The (010) surface of Ba3CaMg in Cmcm (12.1 Å film) was studied in HISS (remark: doubtful: it includes the strain energy of another functional's geometry), where its surface energy σ equals 0.27 J/m².
Within DFT-HSE06, the (100) surface plane of Ti5Sn in Cmmm, No. 65 (4.0 Å film) (remark: doubtful: it includes the strain energy of another functional's geometry) is found to have a surface energy σ of 1.76 J/m².
The (11-20) surface of Sc4NiCu2Ga in R-3m (9.1 Å film) was studied in DFT-HSE06 (remark: doubtful: it includes the strain energy of another functional's geometry), where its surface energy σ equals 1.30 J/m².
The (11-20) surface plane of ZrNbW2N4 in P-6m2, No. 187 (4.4 Å film) was studied in vdW-DF-cx (remark: doubtful: it includes the strain energy of another functional's geometry), where its surface energy σ equals 2.49 J/m².
The (010) surface plane of MnBSi in P21/m, No. 11 (4.3 Å film) was studied in DFT-PBEsol, where its surface energy σ equals 2.71 J/m².
Within DFT-r2SCAN, the (11-20) surface of CaPdCuGa in R3m (4.3 Å film) is found to have a surface energy σ of 1.05 J/m².
The (010) surface plane of Pb2HgS2I2 in C2/m, No. 12 (4.4 Å film) was studied in DFT-HSE06, where its surface energy σ equals 0.11 J/m².
Within PET-MAD-S 1.6 (machine-learned potential), the (010) surface plane of Rh2AgZn3 in Cmmm, No. 65 (12.7 Å film) is found to have a surface energy σ of 1.65 J/m².
Within DFT-r2SCAN, the (010) surface plane of NbCo6Al5 in Cmmm, No. 65 (6.1 Å film) (remark: doubtful: it includes the strain energy of another functional's geometry) is found to have a surface energy σ of 2.15 J/m².
Within DFT-r2SCAN, the (110) surface plane of Ta5W4Pt in P4/mmm, No. 123 (9.1 Å film) is found to have a surface energy σ of 2.83 J/m².
Within PBEsol+SOC, the (001) surface plane of TaTi2O6 in P42/mnm, No. 136 (8.9 Å film) (remark: doubtful: it includes the strain energy of another functional's geometry) is found to have a surface energy σ of 1.20 J/m².
The (010) surface plane of Y3GaSi3 in Imm2, No. 44 (10.4 Å film) was studied in r²SCAN+SOC (remark: doubtful: it includes the strain energy of another functional's geometry), where its surface energy σ equals 1.60 J/m².
Within DFT-PBEsol, the (001) surface plane of Na3Ca2BiO6 in Fddd, No. 70 (5.0 Å film) is found to have a surface energy σ of 1.00 J/m².
Within r²SCAN+rVV10, the (110) surface plane of zirconium orthogermanate (ZrGeO4) in I41/amd, No. 141 (7.1 Å film) is found to have a surface energy σ of 1.49 J/m².
The (010) surface of MgCdS2 in Pmmn (7.9 Å film) was studied in PET-OMat-S (machine-learned potential), where its surface energy σ equals 0.33 J/m².
Within DFT-HSE06, the (010) surface plane of LaPd2Sn2 in C2/m, No. 12 (3.4 Å film) (remark: doubtful: it includes the strain energy of another functional's geometry) is found to have a surface energy σ of 1.26 J/m².
Within DFT-PBEsol, the (110) surface plane of Hf2NbGa in P4/mmm, No. 123 (12.1 Å film) is found to have a surface energy σ of 1.98 J/m².
Within optB88-vdW, the (10-10) surface of CaAu2In in P63/mmc (8.1 Å film) (remark: doubtful: it includes the strain energy of another functional's geometry) is found to have a surface energy σ of 1.07 J/m².
Within DFT-r2SCAN, the (100) surface plane of ordered Mg0.2Hg0.8Se in I-4m2, No. 119 (6.5 Å film) is found to have a surface energy σ of 0.28 J/m².
Within PET-MAD-S 1.6+D3(BJ) (machine-learned potential), the (110) surface plane of ordered Ba0.25Sr0.75S in P4/mmm, No. 123 (15.2 Å film) is found to have a surface energy σ of 0.52 J/m².
Within r²SCAN+SOC, the (001) surface plane of HfTi5In6 in Immm, No. 71 (19.0 Å film) is found to have a surface energy σ of 1.36 J/m².
The (010) surface plane of W3Ag in Immm, No. 71 (4.4 Å film) was studied in PET-OMat-S (machine-learned potential), where its surface energy σ equals 2.02 J/m².
Within HSE12s+SOC, the (110) surface of Zr2NbIn in P4/mmm (9.9 Å film) (remark: doubtful: it includes the strain energy of another functional's geometry) is found to have a surface energy σ of 1.81 J/m².
Within r²SCAN+rVV10, the (001) surface of Ni2AlP in P21/c (7.8 Å film) is found to have a surface energy σ of 2.29 J/m².